* Cs3RbBa4As2Sb2 (I4mm): PET-OMat-S (machine-learned potential) (remark: doubtful: a reported test of magnetic order or of stability may not show what is said of it) excess enthalpy over a mechanical mixture of P4mm Cs2Ba2AsSb and P4mm Rb2Ba2AsSb -0.497 meV/atom
* CsRb3Ba4As2Sb2 (I4mm): PBEsol excess enthalpy over a mechanical mixture of P4mm Cs2Ba2AsSb and P4mm Rb2Ba2AsSb 0.259 meV/atom